Within r²SCAN, melt-quenched amorphous (HfO$_2$)$_{0.72}$(BaO)$_{0.28}$ (remark: a learned potential made the glass) is found to have a static dielectric constant of 17.0. melt-quenched amorphous (HfO$_2$)$_{0.623}$(Y$_2$O$_3$)$_{0.169}$(Al$_2$O$_3$)$_{0.13}$(ZrO$_2$)$_{0.078}$ was studied in r²SCAN with HSE06's shift (remark: a learned potential made the glass), where its calculated Tauc bandgap E$_g$ equals 5.52 eV and its real part of the refractive index at 633 nm equals 2.005. amorphous Si89B11 oxynitride with 45% N was studied in r²SCAN+rVV10 (remark: a learned potential made the glass), where its density equals 2.646 g/cc, its Young's modulus of elasticity equals 147 GPa, its mean number of nearest neighbours around a cation equals 3.91, its average bond distance equals 1.665 angstrom and its ΔE$_f$ equals -1.96 eV atom⁻¹. amorphous Zn49Sn29Al12Ga10 oxide was studied in r²SCAN (remark: a learned potential made the glass), where its static dielectric constant equals 13.2. Within r²SCAN+rVV10, melt-quenched amorphous Hf$_{0.5}$Y$_{0.33}$Zr$_{0.17}$O$_{1.289}$N$_{0.364}$ (remark: a learned potential made the glass) is found to have a density of 7.602 g/cc, a Young's modulus of elasticity of 143 GPa, a mean number of nearest neighbours around a cation of 6.17, an average bond distance of 2.199 angstrom and a ΔE$_f$ of -3.29 eV atom⁻¹. Within r²SCAN with HSE06's shift, amorphous Si69Al20Zr11 oxide (remark: a learned potential made the glass) is found to have a calculated Tauc bandgap E$_g$ of 5.96 eV and a real part of the refractive index at 633 nm of 1.563. Within r²SCAN+rVV10, melt-quenched amorphous (Nb$_2$O$_5$)$_{0.729}$(Ga$_2$O$_3$)$_{0.14}$(TiO$_2$)$_{0.131}$ (remark: a learned potential made the glass) is found to have a density of 4.341 g/cc, a Young's modulus of elasticity of 79.0 GPa, a mean number of nearest neighbours around a cation of 5.41, an average bond distance of 1.949 angstrom and a ΔE$_f$ of -2.77 eV atom⁻¹. Within r²SCAN+rVV10, amorphous Hf85Zr15 oxide (remark: a learned potential made the glass) is found to have a density of 8.952 g/cc, a Young's modulus of elasticity of 156 GPa, a mean number of nearest neighbours around a cation of 6.56, an average bond distance of 2.114 angstrom and a ΔE$_f$ of -3.72 eV atom⁻¹. Within r²SCAN with HSE06's shift, melt-quenched amorphous (SiO$_2$)$_{0.753}$(B$_2$O$_3$)$_{0.176}$(GeO$_2$)$_{0.071}$ (remark: a learned potential made the glass) is found to have a calculated Tauc bandgap E$_g$ of 7.07 eV and a real part of the refractive index at 633 nm of 1.456. melt-quenched amorphous Ga$_{19}$As$_{21}$S$_{60}$ (at.%) was studied in r²SCAN (remark: a learned potential made the glass), where its static dielectric constant equals 13.0. melt-quenched amorphous As$_{43}$Se$_{17}$S$_{40}$ (at.%) was studied in r²SCAN with HSE06's shift (remark: a learned potential made the glass), where its real part of the refractive index at 1550 nm equals 2.662. Within r²SCAN with HSE06's shift, amorphous In47Sn31Si22 oxide (remark: a learned potential made the glass) is found to have a real part of the refractive index at 633 nm of 1.937.